Calculated properties

1. Ga5P2Sb3 in Imm2: r²SCAN+SOC (remark: doubtful: it includes the strain energy of another functional's geometry) heat of formation -0.3 eV per atom